| compound | space group | system | lab value | functional | formation energy [eV atom⁻¹] |
|---|---|---|---|---|---|
| LaTcPO | No. 129 | - | - | r²SCAN | -2.12 |
| NaCuO<sub>2</sub> | No. 12 | - | - | r²SCAN | -1.16 |
| GdZrH<sub>4</sub> | No. 123 | - | - | r²SCAN | -0.68 |
| SrLa<sub>3</sub>Cd<sub>2</sub> | No. 123 | - | - | r²SCAN | -0.24 |
| SrGa<sub>2</sub>Te<sub>4</sub> | No. 82 | - | - | r²SCAN+rVV10 | -0.82 |
| SrPbAlNbO<sub>6</sub> | No. 129 | - | - | r²SCAN | -2.83 |
| Li<sub>4</sub>PdH<sub>2</sub>F<sub>2</sub> | No. 139 | - | - | r²SCAN | -1.64 |
| HgSCN | No. 58 | - | - | r²SCAN | 0.26 |
| Li<sub>2</sub>IrIn | No. 216 | - | - | r²SCAN | -0.32 |
| kalsilite (KAlSiO<sub>4</sub>) | No. 173 | - | formation enthalpy = -2114.5 kJ/mol (kalsilite, 298 K) | r²SCAN | -3.02 |
| CaAgF<sub>3</sub> | No. 148 | - | - | r²SCAN+rVV10 | -2.93 |
| TeICl | No. 11 | - | - | optB86b-vdW | -0.33 |
| Cs<sub>2</sub>NiH<sub>6</sub> | No. 225 | - | - | r²SCAN+rVV10 | -0.28 |
| Ta3Cr2NiSi3 | Amm2 | - | - | PBE | -0.54 |
| NaHg<sub>2</sub>ScO<sub>4</sub> | No. 12 | - | - | r²SCAN | -1.73 |
| Mn2CrO6 | P-31m | - | - | r²SCAN | -2.01 |
| Cs<sub>3</sub>Te<sub>4</sub>Cl<sub>2</sub> | No. 65 | spin polarization neglected | - | r²SCAN+rVV10 | -1.23 |
| RbPd<sub>3</sub>Bi<sub>4</sub> | No. 164 | - | - | r²SCAN | -0.31 |
| CuIn2Se3I | P1 | - | - | r²SCAN+rVV10 | -0.53 |
| BaMo3Te3 | P63/m | - | - | r²SCAN+rVV10 | -0.73 |
| ordered In<sub>0.5</sub>Al<sub>0.5</sub>O | No. 122 | - | - | HSE06 | -2.06 |
| Cs<sub>3</sub>BiO<sub>4</sub> | No. 62 | - | - | r²SCAN+rVV10 | -1.44 |
| CuAu-ordered CuGaTe<sub>2</sub> | - | - | CuGaTe2 (I-42d): formation enthalpy = -168.2 kJ/mol, or -0.4358 eV/atom | r²SCAN | -0.34 |
| Fe2RuGe | F-43m | - | - | r²SCAN | -0.11 |